1. the reaction SiH3CH3* → CH3* + SiH3* on Si-terminated IrSi(011) (axes b < a < c) precovered with 2.5 CH2CHCH2 per nm², 1.57 nm² cell: r2SCAN+rVV10//rev-vdW-DF2 (remark: the same calculation in rev-vdW-DF2 missed its lab check on clean surfaces' barriers; the layer rearranges into a higher form than its reference, and a lower one may exist) reverse activation energy relative to the separately adsorbed products 3.63 eV
2. TiAlN2 (I41/amd), Fe on Al's site, an ordered alloy: optB86b-vdW on r2SCAN geometries (remark: not checked against measurements) Fe impurity formation energy, referenced to bulk Fe and bulk Al 2.11 eV
3. β-phase Si3N4 (10-10) surface functionalized with NH2 at 4.5 groups/nm² and NH at 4.5 groups/nm², etch step (*N)2SiF2 + HF(g) → (*N)SiF3 + *NH (HF breaking the Si-N back bond; once the site has reacted with 1 HF), 1.32 nm² cell: r2SCAN+rVV10 highest occupied level of the slab relative to the vacuum level before reaction -4.94 eV, slab LUMO energy vs. vacuum before the reaction step -0.83 eV, Δμ_z per cell (TS − initial surface, z pointing out of the surface) -0.28 e Å
4. amorphous In-Zn mixed oxide with a molar In-to-Zn ratio of 5:1, O atom (bonded to 3 In and 1 Zn; 2.95 Å from the defect) at interstitial H (charge -1; as a hydroxyl; nearest metals Zn at 2.2 Å, In at 2.3 Å, In at 2.6 Å, In at 2.8 Å and In at 3.4 Å): DFT (r2SCAN) (remark: not checked against measurements; a learned potential made the glass; it may ionize in a larger cell; metals trap two of the electrons, and in HSE06 such forms are almost never as stable as charge +1; without the cell's charged background, about 0.2 eV higher per unit of positive charge; with the core hole its sign may differ) ΔE_B(O 1s, initial state) with respect to the pristine-film O average 0.17 eV, change in the atom's initial-state O 1s binding energy on introducing the defect 0.38 eV
5. AuAl2 (gold dialuminide) (Fm-3m), isolated [110] wire in vacuum, 0.57 nm in diameter,, 6 atoms per repeat, as Al4Au2, 300 K, current along the wire: PBEsol + non-self-consistent spin-orbit coupling on rescaled r2SCAN geometries (remark: not checked against measurements; partly reconstructed from the ideal cut; run without spin, though it may be magnetic) ballistic conductance G_b 1.84 G₀, specific ballistic conductance G_b/A 0.561 ×10¹⁵ S/m², conductance per unit cross section relative to bulk in the ballistic limit 0.843, (σ/τ)/(σ/τ)_bulk at equal constant τ 0.419
6. ScAl (Pm-3m), Sb migration by the vacancy mechanism, on Sc's site, paired with a vacancy of Sc: RPBE on r2SCAN geometries (remark: not checked against measurements; the whole cell distorts, so it may depend on the cell's size; an upper bound; activation energies built on it missed their lab check) 3D migration barrier 1.27 eV, energy of the highest solute–vacancy exchange transition state above the lowest-energy solute–vacancy pair 1.04 eV
7. precursor complex in the gas-phase ligand metathesis of In(CH3)2F with Al(CH3)3 giving In(CH3)3 and Al(CH3)2F, singlet: ωB97X-D3(BJ) Al–F distance (bond formed in the reaction) 3.70 Å, MBO(Al–F) for the bond formed during the reaction 0.00
8. GeTe (germanium(II) telluride) (R3m), (0001) facet, polar rhombohedral structure, 18.4 Å slab, relaxed in the 1×1 cell, cut between atomic planes 2.24 Å apart, with Ge outermost on one side and Te on the other, on the side cut with Te outermost, for the outermost Te atom: DFT (r2SCAN) (remark: may depend on the slab's thickness) out-of-plane displacement Δz from the bulk site (positive outward) 0.11 Å, lateral atomic relaxation from the bulk-truncated position 0.00 Å, Bader charge -0.35 e, shortest Te-Ge interatomic distance 2.794 Å
9. hydroxylated monoclinic HfO2(-111) with terminal and bridging OH densities of 2.3 and 2.3 nm⁻² respectively, band of the O-H stretch of hydrogen-bonded OH bonded to two Hf (3 modes per cell) at the reacting site before the step O-H* + TiCl4 → O-TiCl3* + HCl, 1.3 nm² cell: DFT-PBEsol ⟨d⟩ of the stretching bonds 1.030 Å
10. bare (110) surface of RuO2, ordered monolayer of the sulfonic acid C8H18O3S (R-SO3H → RSO3* + H*, R = octyl, H* on a surface anion), 2.55 molecules per nm², 1 per cell: rev-vdW-DF2 (remark: not checked against measurements; r2SCAN+rVV10's magnetism here may be an artefact; without spin, though the layer may be magnetic) monolayer formation energy per molecule from the uncoated substrate and the vapor (negative values favorable) -3.62 eV, area-normalised energy of reaction between the uncoated substrate and the vapour (negative when exothermic) -9.2 eV/nm²
11. coherent epitaxial film of Al0.25Ga0.75N on the (0001) surface of GaN, Ga atom (bonded to 3 N at 1.93 to 1.94 Å; 2.0 Å from the defect's centre; 1.6 Å into the Al0.25Ga0.75N from the interface at the Ga face (0001) of GaN) at an N vacancy (charge +1; 1.0 Å into the Al0.25Ga0.75N from the interface at the Ga face (0001) of GaN) in a stack: r2SCAN ΔSCF on HSE06 geometries (remark: atoms' shifts narrowly missed their lab check; one small model of the interface; the alloy is an ordered stand-in; includes this model's interface dipole) ΔBE(Ga 2p) vs. the interior average of defect-free GaN 0.67 eV
12. monoclinic gallium sesquioxide, (Be_{Ga}–Hf_{Ga}) defect complex, charge +1, spin 1/2, on the Ga site with 4 O at a mean 1.84 Å and the Ga site with 6 O at a mean 2.00 Å, about C1 symmetry, nucleus: Ga with 6 O at 1.92 to 2.11 Å, 2.11 Å from the atom with the most spin: hybrid DFT (HSE06) ⁶⁹Ga nuclear quadrupole coupling eQV_zz/h 22.0 MHz, EFG asymmetry parameter η 0.22, net spin within the atom's Voronoi cell -0.006 electrons, s-orbital spin population in the atom's PAW sphere -0.003 electrons, spin-up minus spin-down p occupation in the atom's PAW sphere -0.006 electrons, atomic d spin population ρ_d (PAW sphere) -0.001 electrons
13. amorphous In-Ga mixed oxide with a molar In-to-Ga ratio of 1:5, O atom (bonded to 3 Ga; 2.74 Å from the defect) at an O vacancy holding one H (charge -1; as H on metal; the missing O was bonded to 1 In and 2 Ga; nearest metals Ga at 1.6 Å, Ga at 2.0 Å, In at 2.2 Å, Ga at 3.3 Å and Ga at 3.3 Å): DFT (r2SCAN) (remark: not checked against measurements; a learned potential made the glass; metals trap two of the electrons, and in HSE06 such forms are almost never as stable as charge +1; without the cell's charged background, about 0.2 eV higher per unit of positive charge; with the core hole its sign may differ) ΔE_B(O 1s, initial state) with respect to the pristine-film O average -0.17 eV, change in the atom's initial-state O 1s binding energy on introducing the defect 0.00 eV
14. Zn4SeS3 (P-43m), Ti on Zn's site, an ordered alloy: r2SCAN with HSE06 band edges (remark: less sure for a partly filled d or f shell; the host's gap may be too narrow; this method missed its lab check) E(2+/+) - E_VBM 0.88 eV, E_CBM - E(2+/+) 2.15 eV, E(+/0) - E_VBM 1.80 eV, E_CBM - E(+/0) 1.23 eV
15. H-Ge(100) surface (2×1, 1 H on each dimer atom), etch step (*Ge)2(*GeH)Ge(OH) + HF(g) → (*Ge)(*GeH)GeF(OH) + *GeH (HF breaking the Ge-Ge back bond), 1.28 nm² cell: RPBE//r2SCAN+rVV10 (remark: r2SCAN+rVV10 missed its lab check on barriers) forward barrier from the adsorbed state 1.78 eV, transition-state energy relative to the separated reactants 1.47 eV, reverse barrier 1.03 eV
16. bare tetragonal SrTiO3(001), SrO-ended, ordered monolayer of the thiol C10H5F17S (R-SH → RS* + H*, R = 1H,1H,2H,2H-perfluorodecyl, H* on a surface anion), 3.3 molecules per nm², 1 per cell: r2SCAN+rVV10 on rev-vdW-DF2 geometries (remark: this kind of calculation missed its lab check; such changes were mostly too negative) coating-induced work function change Δφ from the vacuum level shift under flat-band conditions 4.40 eV
17. cuprite red copper oxide, (Zn_{Cu}–H_{i}) defect complex, charge 0, C1 but nearly Cs symmetry, local vibrational mode: the highest of 3, mainly a stretch of Zn-H: DFT (r2SCAN) (remark: the structure may be metastable in r2SCAN) KE(defect H)/KE(mode) 0.98, angle between ⟨111⟩ and the displacement of the defect H atom 6 °
18. 4H-carborundum (P6_3mc), (C_{Si}–P_{Si}) defect complex, on the quasi-cubic site of Si and the quasi-cubic site of Si, net spin 0 μB at charge +1 and 1 μB at charge 0: hybrid DFT (HSE06) (remark: one charge is never the lowest (negative U); such energies were too low in their lab check) vertical absorption energy for exciting an electron from the defect at charge 0 to the conduction band 1.39 eV, vertical emission energy for radiative capture of a hole by the defect in charge state 0 1.75 eV
19. amorphous In-Zn oxide (In:Zn = 1:2), O atom (neighbours Zn at 1.90 Å (which has 4 O), Zn at 1.98 Å (4 O), Zn at 2.22 Å (4 O), In at 2.32 Å (6 O)), defect-free, quenched sample 7: LAK ΔSCF on r2SCAN geometries (remark: not checked against measurements; a learned potential made the glass) O 1s core-level shift (CLS) from the mean O binding energy in the pristine film 0.33 eV
20. aqueous conversion of [WO2(C2H4NO2)(OH)2]⁻ (distorted octahedral, singlet, ligand bound by 1 O on N and 1 carbonyl O, protonated at amide N) to [WO2(C2H3NO2)(OH)]⁻ (trigonal bipyramidal, singlet, ligand bound by 1 O on N and 1 carbonyl O), balanced by liquid water; ligand, in any protonation state: acetohydroxamate: LC-ωPBE-D3(BJ)/SMD//B3LYP-D4 with no outer waters (remark: not checked against measurements) ΔG° at 25 °C 13.8 kJ mol⁻¹
21. monoclinic zirconium(IV) oxide, (Cl_{O}–Ta_{Zr}) defect complex, charge -2, on the O site with 3 Zr at 2.05 to 2.16 Å, atom: Cl with 3 Zr at 2.44 to 3.31 Å, 1 Ta at 2.46 Å and 8 O at 2.66 to 3.13 Å, part of the defect: r2SCAN ΔSCF (remark: such values missed their lab check, which had only other elements) Cl 2p BE shift referenced to the chlorine-on-oxygen defect with charge +1 -0.89 eV, initial-state term of ΔE_B(Cl 2p) (reference: Cl on the O site, defect charge +1) -0.77 eV, core-hole screening contribution to the Cl 2p binding-energy shift with respect to substitutional Cl_O with charge +1 -0.12 eV
22. a-In–Ga–Zn–O with cation ratio In:Ga:Zn = 3:2:1, Ga atom (bonded to 5 O at 1.85 to 2.08 Å), defect-free, quenched sample 4: DFT (r2SCAN) (remark: such values missed their lab check; a learned potential made the glass) ⁷¹Ga quadrupolar coupling constant C_Q -27.2 MHz, EFG asymmetry parameter η 0.76
23. gaseous InCl3(py), name: trichloro(pyridine)indium: G0W0@ωB97X-D3(BJ)//ωB97X-D3(BJ) (remark: not checked against measurements) ionization energy of occupied level 14, counted from the highest, degenerate levels grouped 19.2 eV, ionization energy of occupied level 15, counted from the highest, degenerate levels grouped 22.0 eV, ionization energy of occupied level 16, counted from the highest, degenerate levels grouped 23.3 eV, ionization energy of occupied level 17, counted from the highest, degenerate levels grouped 23.5 eV, ionization energy of occupied level 18, counted from the highest, degenerate levels grouped 24.0 eV, ionization energy of occupied level 19, counted from the highest, degenerate levels grouped 25.0 eV
24. amorphous Ga-Zn mixed oxide with a molar Ga-to-Zn ratio of 2:1, Zn atom (bonded to 4 O; 2.88 Å from the defect) at an O vacancy (charge +2; the missing O was bonded to 2 Ga and 1 Zn; nearest metals Ga at 2.0 Å, Ga at 2.4 Å, Zn at 2.9 Å, Ga at 3.0 Å and Zn at 3.7 Å): DFT (r2SCAN) (remark: not checked against measurements; a learned potential made the glass; includes a lasting rearrangement of the glass; without the cell's charged background, about 0.2 eV higher per unit of positive charge; with the core hole its sign may differ) ΔE_B(Zn 1s, initial state) with respect to the pristine-film Zn average 0.87 eV, change in the atom's initial-state Zn 1s binding energy on introducing the defect 0.46 eV
25. cluster of 6 Fe atoms on α-cristobalite SiO2(101) terminated by 2.4 OSi(CH3)3 and 2.4 OH groups per square nanometer, lowest form found, unreacted with the surface: rev-vdW-DF2 (remark: the same calculation in r2SCAN+rVV10 missed its lab check; may include a change of the surface itself; an atom lies within the surface; includes the cost of raising sunken adatoms to the surface; rests on an intact structure that is metastable against reacting with the surface) average adatom–adatom binding energy per atom of the cluster, isolated-adatom reference (positive = attractive) 2.21 eV, energy to remove one atom from the cluster as an isolated adatom 2.76 eV
26. the reaction Me-amd* → CH3NC(CH3)NCH2* + H* on Al/Cu-terminated η2-CuAl(001) (axes b < c < a), Me-amd: N,N'-dimethylacetamidinate: RPBE//rev-vdW-DF2 (remark: not checked against measurements) reaction energy with each species adsorbed separately 0.31 eV
27. RhSi (rhodium monosilicide) (Pnma), vanadium diffusing by the vacancy mechanism, on Rh's site, paired with a vacancy of Rh, axes b < a < c: RPBE on r2SCAN geometries (remark: not checked against measurements) vacancy–solute binding energy, positive for attraction 0.22 eV
28. c-elemental silicon, (Zn_{Si}–Cr_{i}) defect complex, charge 0, spin 2, about Cs symmetry, nucleus: Si with 3 Si at 2.34 to 2.36 Å, 1 Zn at 2.53 Å and 1 Cr at 2.61 Å, 2.61 Å from the atom with the most spin, mean of 2 alike: hybrid DFT (HSE06) (remark: the isotropic part lacks core polarization) smallest-magnitude principal value of the ²⁹Si hyperfine tensor 17.5 MHz, ²⁹Si A-tensor principal component of second-largest magnitude 20.2 MHz, ²⁹Si A-tensor eigenvalue of greatest magnitude 27.7 MHz
29. TiSi2 (titanium disilicide) (Cmcm), Ni diffusing interstitially, axes a < c < b: DFT (r2SCAN) transition-state nickel magnetic moment 0 μB, saddle-point relaxation volume 17.9 Å3, minimum Ni-Si distance at the transition state 2.11 Å, minimum Ni-Ti distance at the transition state 2.48 Å
30. α-gallium mononitride, (Cd_{Ga}–Mg_{Ga}) defect complex, charge 0, spin 1, about Cs symmetry, nucleus: Ga with 4 N at 1.92 to 1.95 Å, 3.82 Å from the atom with the most spin, mean of 2 alike: DD-PBE0 on HSE06 geometries (remark: the isotropic part lacks core polarization) A_iso(⁶⁹Ga) -17.9 MHz, b(⁶⁹Ga) (axial hf term, A∥ = a + 2b) 1.21 MHz
31. an In dangling bond (backed by two As and one O) near the interface of HfO2 on In-terminated InAs(001), 0.3 Å into the InAs from interface 1, the upper cation-terminated (001) face of InAs against HfO2, total charge 0, reaction: among the atoms of In• + HF, a step that breaks As-In and F-H and forms As-H: HISS (remark: one path at one site in one model; a more direct path may be much lower; not checked against measurements) ΔE_TS vs. DB⁰ + HF(g) 0.46 eV
32. a single Zn adatom at an A step (with a square microfacet) of Pd(111): transition-state theory on r2SCAN+rVV10 with PBEsol's prefactor (remark: this method missed its lab check on barriers; the slab's magnetism may be an artefact) edge-diffusion jump rate per path along the base of the step at 25 °C 140000 s⁻¹, edge-diffusion jump rate per path along the base of the step at 100 °C 4.5e+06 s⁻¹, edge-diffusion jump rate per path along the base of the step at 250 °C 2.3e+08 s⁻¹, edge-diffusion jump rate per path along the base of the step at 400 °C 2.1e+09 s⁻¹